compound  symmetry  system  method  volume per atom [Å^3/atom]
CuAu5In2  Pmm2  +2% biaxial strain in the (010) plane  r²SCAN  18
AlNbO4 (aluminum niobate)  P2_12_12  -  optPBE-vdW  10
Pd3P2O8  P-1  -  MACE-MPA-0 (machine-learned potential)  15
Ti3W3CN5  P3m1  -  r²SCAN  10